Simulation summary

| Formula | Symmetry | System | Functional | Remark | E<sub>form</sub> [eV] | expt. |
|---|---|---|---|---|---|---|
| GeSb2Se2Te2 | - | neutral Ge-on-Sb antisite (next to 6 Te) in a sheet, 28-atom cell, from the pure elements | DFT-PBEsol | doubtful: it includes the strain energy of another functional's geometry | -0.1 | - |
| Zr<sub>2</sub>S<sub>3</sub>Se | #156 | point defect Se<sub>S</sub><sup>0</sup> (site 3 of 3), 24-atom supercell, referenced to the pure elements | PBE+D3(BJ) | - | 0.4 | - |
| ZrSiS (zirconium silicon sulfide) | #129 | point defect Va<sub>S</sub><sup>0</sup>, 24-atom supercell, referenced to the pure elements | DFT-PBE | doubtful: it includes the strain energy of another functional's geometry | 3.5 | - |
| In<sub>4</sub>N<sub>3</sub>P | #215 | point defect P<sub>i</sub><sup>0</sup>, 32-atom supercell, referenced to the pure elements | DFT (LDA) | doubtful: it includes the strain energy of another functional's geometry | 1.3 | - |
| HfSSe | #156 | point defect Va<sub>Hf</sub><sup>0</sup>, referenced to the elemental phases, 27 atoms per supercell, biaxial ε<sub>∥</sub> = +1.5% in (0001) | PET-OMat-S (machine-learned potential) | doubtful: it includes the strain energy of another functional's geometry | 6.9 | - |
| CoAgAs<sub>4</sub> | #14 | point defect Va<sub>Ag</sub><sup>0</sup>, 24-atom supercell, referenced to the pure elements | DFT-PBEsol | doubtful: it includes the strain energy of another functional's geometry | 0.1 | - |
| C (carbon) | #227 | point defect Va<sub>C</sub><sup>0</sup>, 32-atom supercell, referenced to the pure elements | DFT-PBE | - | 6.4 | C (graphite, P63/mmc): vacancy formation energy = 7 eV (experimental estimate) |
| Sn<sub>3</sub>GeO<sub>8</sub> | #10 | point defect Li<sub>i</sub><sup>0</sup>, 24-atom supercell, referenced to the pure elements | DFT-PBE | - | -1.2 | - |
| Ge7Si3 | Imm2 | neutral Si vacancy (next to 2 Ge and 2 Si), 30-atom cell, Si-rich | PET-OMat-S (machine-learned potential) | - | 2.8 | - |
| Au<sub>2</sub>In<sub>3</sub>Sn | #160 | point defect Sn<sub>In</sub><sup>0</sup> (site 2 of 3), 24-atom supercell, referenced to the pure elements | SevenNet-l3i5 (machine-learned potential) | - | 0.2 | - |
| cubic rubidium magnesium hydride | - | point defect Va<sub>H</sub><sup>0</sup>, 40-atom supercell, referenced to the pure elements | DFT (LDA) | doubtful: it includes the strain energy of another functional's geometry | 1.5 | - |
| Hf<sub>2</sub>ZrC<sub>2</sub>N | #156 | point defect Va<sub>Zr</sub><sup>0</sup>, referenced to the elemental phases, 24 atoms per supercell, biaxial ε<sub>∥</sub> = +2.4% in (0001) | DFT-PBEsol | doubtful: it includes the strain energy of another functional's geometry | 7.3 | - |
| NbMo<sub>3</sub>S<sub>8</sub> | #25 | point defect Nb<sub>Mo</sub><sup>0</sup> (site 3 of 3), 24-atom supercell, referenced to the pure elements | DFT (LDA) | doubtful: it includes the strain energy of another functional's geometry | -0.5 | - |
| Ge<sub>3</sub>Si<sub>3</sub>N<sub>8</sub> | #174 | point defect Si<sub>Ge</sub><sup>0</sup>, 28-atom supercell, referenced to the pure elements | optB86b-vdW | doubtful: it includes the strain energy of another functional's geometry | -2.8 | - |
| TiVC<sub>2</sub> | #166 | point defect Va<sub>C</sub><sup>0</sup>, 28-atom supercell, referenced to the pure elements | DFT-PBE | - | 0.0 | - |
| As<sub>4</sub>S<sub>3</sub>Se<sub>3</sub> | - | point defect Va<sub>Se</sub><sup>0</sup> (site 3 of 3) in a sheet, 30-atom supercell, referenced to the pure elements | PBE+D3(BJ) | - | 1.3 | - |
| Mo<sub>2</sub>SSe<sub>3</sub> | #156 | point defect S<sub>Se</sub><sup>0</sup> (site 1 of 3), 24-atom supercell, referenced to the pure elements | DFT (r2SCAN) | doubtful: it includes the strain energy of another functional's geometry | -0.5 | - |
| ZnTlGaO<sub>4</sub> | #160 | point defect Va<sub>Tl</sub><sup>0</sup>, 28-atom supercell, referenced to the pure elements | RPBE | - | 5.8 | - |
| Zn<sub>3</sub>In<sub>2</sub>S<sub>6</sub> | #156 | point defect Va<sub>In</sub><sup>0</sup> (6-fold site), 33-atom supercell, referenced to the pure elements | SevenNet-0 (machine-learned potential) | doubtful: it includes the strain energy of another functional's geometry | 4.0 | - |
| Ba2SrO3 | P-3m1 | neutral Cu interstitial, 24-atom cell, from the pure elements | DFT-PBE | - | 3.7 | - |
| In<sub>2</sub>AlAs<sub>3</sub> | #119 | point defect Al<sub>i</sub><sup>0</sup>, 30-atom supercell, referenced to the pure elements | MACE-MPA-0 (machine-learned potential) | - | 1.8 | - |
| BaAl<sub>2</sub> | #227 | point defect Va<sub>Al</sub><sup>0</sup>, 24-atom simulation cell, Al-rich chemical potentials | DFT-PBEsol | - | 1.2 | - |
| HfTiSi<sub>4</sub> | #13 | point defect Ti<sub>Hf</sub><sup>0</sup>, 24-atom supercell, referenced to the pure elements | r²SCAN+rVV10 | doubtful: it includes the strain energy of another functional's geometry | 0.0 | - |
| In<sub>3</sub>Ga<sub>2</sub>PAs<sub>4</sub> | #8 | point defect Va<sub>Ga</sub><sup>0</sup> (site 1 of 2), 30-atom supercell, referenced to the pure elements | MACE-MPA-0 (machine-learned potential) | - | 2.3 | - |